We ran LDA on Na2NiAlF7 (space group Imma) (remark: doubtful: it includes the strain energy of another functional's geometry) and found that its formation enthalpy is -2.95 eV per atom.
We ran r²SCAN on ordered Ta0.2Nb0.8P (space group Amm2) and found that its formation enthalpy is -1.08 eV per atom.
When Pt2Si3C3Sn2 (space group P3m1) is calculated with optB88-vdW (remark: doubtful: it includes the strain energy of another functional's geometry), the formation enthalpy is 0.17 eV per atom.
We ran LDA on MgB2TiO6 (space group R-3) and found that its formation enthalpy is -2.96 eV per atom.
We ran PET-OMat-S (machine-learned potential) on Sn2Pt2Y (space group I4/mmm) and found that its formation enthalpy is -0.63 eV per atom.
When Fe2Mn2N (space group Pmma) is calculated with PBEsol (remark: doubtful), the formation enthalpy is -0.12 eV per atom.
We ran r2SCAN+rVV10 on Hf2SeTe3 (space group Pm) (remark: doubtful: it includes the strain energy of another functional's geometry) and found that its formation enthalpy is -1.11 eV per atom.
We ran PBE on Ga3AlSb3As (space group Cm) and found that its formation enthalpy is -0.22 eV per atom.
We ran r2SCAN+rVV10 on Ta3Si3C5 (space group Cm) (remark: doubtful: it includes the strain energy of another functional's geometry) and found that its formation enthalpy is 0.05 eV per atom.
When TaLiTeO6 (space group Imma) is calculated with r2SCAN+D3(BJ)-ATM, the formation enthalpy is -2.01 eV per atom.
We ran SCAN on Pt3CoSi8 (space group R-3m) and found that its formation enthalpy is -0.57 eV per atom.
We ran MS2 on LuLaO3 (space group P3m1) (remark: doubtful: it includes the strain energy of another functional's geometry) and found that its formation enthalpy is -3.43 eV per atom.
When In2CaSi2O8 (space group P-3c1) is calculated with vdW-DF-cx (remark: doubtful: it includes the strain energy of another functional's geometry), the formation enthalpy is -2.38 eV per atom.
When Cu3Pd3CoMn (space group Pmm2) is calculated with SevenNet-l3i5 (machine-learned potential), the formation enthalpy is -0.05 eV per atom.
We ran PBE+D3 on Sb2Ga2PAs3 (space group Cm) (remark: doubtful: it includes the strain energy of another functional's geometry) and found that its formation enthalpy is -0.09 eV per atom.
When Sb6Se2Te7 (space group C2/m) is calculated with LDA (remark: doubtful: it includes the strain energy of another functional's geometry), the formation enthalpy is -0.12 eV per atom.